DFT results

amorphous SiO2 with 4.1 OH groups/nm², C atom (in CH3; bonded to 3 H, and to Si of the surface) of reacted AlMe3 (split into C2H6Al (on O) and CH3 (on Si)), coverage 0.69 per nm² by HSE06 ΔSCF on r²SCAN+rVV10 geometries (remark: its lab check passed, but had no case like this; one small patch, and a learned potential made the glass; the surface is metastable, as it has a lower form; other products may be lower) → C 1s BE (vs. E_vac of the adsorbate-free surface, one-point calibration to experiment) 290.62 eV